{"compound": "adsorbed O₂ on Ir(211) with preadsorbed CH₂CHCH₂ at 1.8 per nm²", "system": "surface cell area 1.09 nm²", "method": "r2SCAN+rVV10//rev-vdW-DF2", "remark": "the same calculation in rev-vdW-DF2 missed its lab check on clean surfaces", "chemisorption or physisorption energy (negative if bound) [eV]": -2.54}
{"compound": "reaction W((CH3)3CN)2(N(CH3)2)2* → W((CH3)3CN)2(N(CH3)2)* + N(CH3)2* on Si-terminated tetragonal WSi2(112)", "method": "harmonic transition-state theory on r2SCAN+rVV10//rev-vdW-DF2", "remark": "the same calculation in rev-vdW-DF2 missed its lab check on barriers; the saddle has no imaginary mode on a rigid slab; the surface itself rearranges; the barrier may be too low, as DFT didn't follow the whole path", "log10(k_1/s⁻¹), forward step, T = 200 °C": 9.1, "log10(k_1/s⁻¹), forward step, T = 300 °C": 9.8, "log10(k_1/s⁻¹), forward step, T = 400 °C": 10.4, "log10(k_rev/s⁻¹) at 300 °C, per site at unit coverages": -2.1}
{"compound": "Si₂Cl₆/PtSi(011) (b < a < c setting, Si-terminated) with 5.1 F/nm² preadsorbed", "system": "surface cell area 1.58 nm²", "method": "r2SCAN+rVV10//rev-vdW-DF2", "remark": "the same calculation in rev-vdW-DF2 missed its lab check on clean surfaces", "chemisorption or physisorption energy (negative if bound) [eV]": -0.53, "ΔE_ads relative to the clean surface (positive = weaker adsorption) [eV]": 0.04}
{"compound": "hydroxyl-covered anatase TiO₂(001) with a terminal OH density of 4.7 × 10¹⁴ cm⁻²", "system": "Si atom (bonded to 3 O and C, and to O of the surface) of intact adsorbed Si(nPr)(OMe)3, coverage = 0.78/nm2", "method": "r2SCAN ΔSCF on r2SCAN+rVV10 geometries", "remark": "its lab check passed, but had no case like this; the real surface's full reconstruction is left out", "binding energy E_b of the silicon 2p3/2 level with respect to the vacuum level of the surface without adsorbates (calibrated to one measured line) [eV]": 107.41}
{"compound": "Rh", "space_group": "Fm-3m", "system": "Ti-O pair (Ti on Rh's site and interstitial O), 108-site supercell", "method": "RPBE on rescaled r2SCAN geometries", "remark": "not checked against measurements; the interaction reaches far, so further shells and periodic images may matter; only an order of magnitude, with no vibrational entropy", "log₁₀ K_pair at 100 °C (dilute-limit equilibrium ratio of pair concentration to the product of isolated-solute concentrations, all per host atom)": 11.4, "log₁₀ K_pair at 400 °C (dilute-limit equilibrium ratio of pair concentration to the product of isolated-solute concentrations, all per host atom)": 6.6}
{"compound": "Cl loss from adsorbed AlCl₃ to give AlCl₂* and Cl* on Al/Sc-terminated Al₃Sc(111) with 16.4 atoms/nm² of predeposited Al", "system": "surface cell area 1.16 nm²", "method": "harmonic transition-state theory on optB88-vdW//rev-vdW-DF2", "remark": "the same calculation in rev-vdW-DF2 missed its lab check on clean surfaces' barriers; the surface itself rearranges; may be too fast, as any rise to the separated fragments isn't counted; further bonds break past the saddle", "log10 of the reactive sticking probability at 300 °C": 0.0}
{"compound": "SrZrO₃ perovskite with 2 Ga on Zr sites and 1 oxygen vacancy per 8 f.u.", "system": "most stable configuration found, relaxed to zero stress, Amm2, a_pc ≤ b_pc ≤ c_pc, single-domain at 0 K, fixed strain", "method": "r2SCAN+rVV10 with PBEsol's Born charges and ε∞", "remark": "not checked against measurements; the cell is polar, so this may be a frozen ferroelectric's response", "dielectric constant along c between fields of ±1 MV/cm": 33.6, "induced polarisation along the c axis at 1 MV/cm [μC/cm²]": 2.89, "energy-storage density W at E = 1 MV/cm (E ∥ c) [J/cm³]": 1.44}
{"compound": "monoclinic HfO₂(1̄11) hydroxylated to 2.3 bridged and 2.3 terminal OH groups/nm²", "system": "N atom (in C8H20HfN2; bonded to 2 C and Hf) of the adsorbed product of the step O-H* + O-Hf(NEt2)3* → (O)2Hf(NEt2)2* + HNEt2 (earlier: Hf(NEt2)4 binds at O-H and loses NEt2 as HNEt2), coverage = 0.76/nm2", "method": "HSE06 ΔSCF on r2SCAN+rVV10 geometries", "remark": "not checked against measurements; the product may have lower forms", "ΔBE N 1s vs. TDEAH(g), N bonded to 2 C and Hf [eV]": -0.21}
{"compound": "ferroelectric lithium metatantalate", "system": "Tiᵢ defect", "method": "HSE06", "remark": "a lower state may be missing; the guest may have taken a host atom's site; less sure for a partly filled d or f shell; the host's gap is unsure; this method missed its lab check", "trap depth E_c − E_t (0/1+) [eV]": 0.23}
{"compound": "pristine GaAs(110)", "system": "band of the torsion of CH3 bonded to N (one mode per cell) at the reacting site after the step SiMe3(NMe2) → SiMe3* + NMe2*, cell area 1.4 nm²", "method": "r2SCAN+rVV10", "remark": "the product may have lower forms", "harmonic frequency [cm-1]": 323, "harmonic vibrational frequency upon H-to-D isotopic substitution [cm-1]": 241}
{"compound": "a-In-Ga-O (cation ratio In:Ga = 1:2)", "system": "O atom (bonded to 2 In and 2 Ga at 1.91 to 2.27 Å), melt-quench model no. 7, without defects", "method": "r2SCAN with semicore states", "remark": "such values missed their lab check; a learned potential made the glass", "NQCC C_Q for ¹⁷O [MHz]": -3.32}
{"compound": "attack of water that breaks the Si–Si bond of the SiGe cluster model Si(OH)₃-Si(SiH₃)₂GeH₃ in the aqueous phase", "system": "associative pathway in pure water, 3 extra explicit H2O", "method": "r2SCAN-D4/SMD//B3LYP-D4", "remark": "this method missed its lab check", "Gibbs free energy of the reactant complex relative to the separated reactants at 25 °C [kJ mol⁻¹]": 0.8, "free energy of the Si–O bond-forming transition state TS1 relative to the isolated reactants at 25 °C [kJ mol⁻¹]": 55.1, "ΔG(INT1, adduct) at 25 °C relative to separated reactants [kJ mol⁻¹]": 48.5, "Gibbs energy change from the separated reactants to transition state 2 (Si–Si bond scission) at 25 °C [kJ mol⁻¹]": 67.1, "ΔG of the second intermediate vs. separated reactants (bond broken, new group bound to the center, 25 °C) [kJ mol⁻¹]": 42.8, "Gibbs energy ΔG of transition state 3 (hydrogen transfer step) with respect to infinitely separated reactants at 25 °C [kJ mol⁻¹]": 51.2}